Computed values

Crystal & Space group & Case & Theory & Remark & ω$_{max}$(Γ) [1/cm] \\
\hline
GaPdMg & No. 107 & - & PBEsol & without LO-TO splitting & 295 \\
ZnTi$_4$ & No. 139 & - & MACE-MPA-0 (machine-learned potential) & without LO-TO splitting & 249 \\
Ag$_3$PS$_4$ (silver orthothiophosphate) & No. 31 & +1% biaxial strain in the (001) plane & PBEsol & without LO-TO splitting & 515 \\
InCuTi$_4$C$_2$ & No. 187 & - & PBEsol & without LO-TO splitting & 639 \\
CoMo$_2$ & No. 140 & - & PET-OMat-S (machine-learned potential) & without LO-TO splitting & 341 \\
PtV$_3$Hf$_2$ & No. 166 & -1.5% uniaxial strain along [0001] & PET-OMAD-S (machine-learned potential) & without LO-TO splitting & 329 \\
VAlNaO$_4$ & No. 82 & - & r2SCAN & without LO-TO splitting & 874 \\
Co$_4$La$_2$Sb$_3$As & No. 38 & - & r2SCAN & without LO-TO splitting & 261 \\
AlBAs$_2$ & No. 160 & at 5 GPa & r2SCAN & without LO-TO splitting & 692 \\
CaBaPF & No. 129 & - & r2SCAN & without LO-TO splitting & 310 \\
In$_3$P$_2$Bi & No. 119 & - & PBEsol & without LO-TO splitting & 292 \\
RuMo3CN & Imm2 & - & SevenNet-0 (machine-learned potential) & without LO-TO splitting & 533 \\
Zn$_2$RuNb & No. 123 & - & PBEsol & without LO-TO splitting & 266 \\
V$_2$HfSrO$_8$ & No. 12 & +1.5% uniaxial strain along [001] & PBEsol & without LO-TO splitting & 959 \\
Bi$_2$CdCa$_2$ & No. 36 & - & r2SCAN & without LO-TO splitting & 213 \\
Ru$_3$CN$_2$ & No. 38 & - & PBEsol & without LO-TO splitting & 672 \\
Zn$_4$Cu$_6$VTa & No. 139 & +3.6% shear strain between [110] and [001] & r2SCAN & without LO-TO splitting & 281 \\
Co$_2$Yb & No. 227 & - & HSE06 & without LO-TO splitting & 214 \\
Al$_2$Ga$_3$N$_4$P & No. 8 & +2% biaxial strain in the (010) plane, other dimensions held & PET-OMat-S (machine-learned potential) & without LO-TO splitting & 619 \\
SnAgCuBaGe & No. 5 & on the lattice of BaAuAgSnGe & PET-OMAD-S (machine-learned potential) & without LO-TO splitting & 173 \\
AgLa$_5$ & No. 123 & +1% biaxial strain in the (110) plane & PET-OMat-S (machine-learned potential) & without LO-TO splitting & 92 \\
AgCsH$_2$I$_4$ & No. 97 & - & PET-MAD-S 1.6 (machine-learned potential) & without LO-TO splitting & 778 \\
Pt$_2$Zr$_2$Se$_7$Te & No. 156 & +1.5% uniaxial strain along [1-100] & r2SCAN+D3(BJ) & without LO-TO splitting & 260 \\
CuIrZr$_4$ & No. 65 & - & MACE-MPA-0 (machine-learned potential) & without LO-TO splitting & 198 \\
AlGaAu$_3$Sb$_5$ & No. 160 & - & r2SCAN & without LO-TO splitting & 320 \\
Al$_4$Ga$_3$InLa$_2$Ba$_2$ & No. 107 & - & r2SCAN & without LO-TO splitting & 281 \\
AlB2-type ZrB2 & P6/mmm & +2.25% shear strain between [11-20] and [1-100] & HSE12+SOC & without LO-TO splitting & 842 \\
SrBr$_2$ (strontium dibromide) & No. 225 & on the lattice of BaBr2 & LDA & without LO-TO splitting & 94 \\
Mg$_5$SrP$_4$ & No. 164 & - & SG4 & without LO-TO splitting & 347 \\
Al4NP2As & R3m & - & PBEsol & without LO-TO splitting & 676 \\
PdCoRuW & No. 47 & - & PET-OMat-S (machine-learned potential) & without LO-TO splitting & 227 \\
RuScNaH$_6$ & No. 216 & - & PBEsol & without LO-TO splitting & 1883 \\